Calculated properties

crystal & case & theory & remark & result \\
\hline
otherwise H-terminated Si(001)-(2×1) & reaction C2H4(g) → C2H4* (addition to dangling bonds; one C atom bonds to each site) at the two atoms of one dimer (bare Si and bare Si), 2.36 nm² simulation cell & r2SCAN+rVV10 & - & smaller of the two new carbon–silicon bond lengths in the product structure 1.93 Å; bond length d_C–Si in the reaction product (longer of two new bonds) 1.93 Å \\
otherwise hydrogen-terminated 4H-SiC(0001) surface with steps one bilayer high & reaction CH3* + H* → CH2* + H2(g) (elimination from an adsorbed fragment; the group's H leaves with the other site's H, and its C atom bonds to that site) at an atom of a step's edge and a top atom bonded to it (C-CH3 and Si-H), 2.62 nm² simulation cell & r2SCAN+rVV10 & - & d_C-Si (new bond, final state) 1.85 Å \\
amorphous SiO2 with 4.1×10¹⁴ OH/cm² & reaction AlMe3 → AlC2H6* + CH3* (AlMe3 = trimethylaluminium), 1.45 nm² periodic slab model & r2SCAN+rVV10 & one patch of a glass that a learned potential made; the slab has a lower form & r(C–Si) for the bond formed, product structure 1.82 Å \\